formula; case; method; remark; bond dissociation energy D_0 [eV]
gas-phase dissociation Hf(NMe2)3(OEt) → Hf(NMe2)3 + OEt; -; B2GP-PLYP-D3(BJ)//ωB97X-D3(BJ); "not checked against measurements; a structure keeps a stray imaginary mode"; 5.36
H atom loss from gaseous CH3CHFCH3 to form CH3CFCH3; parent molecule: 2-fluoropropane; B2GP-PLYP-D3(BJ)//ωB97X-D3(BJ); not checked against measurements; 4.04
H atom loss from gaseous SiH(NiPr2) to form Si(NiPr2); -; ωB97M-V//ωB97X-D3(BJ); not checked against measurements; 3.27
gas-phase dissociation RuCpCl → RuCl + Cp; -; PBE0-D3(BJ)//ωB97X-D3(BJ); not checked against measurements; 4.28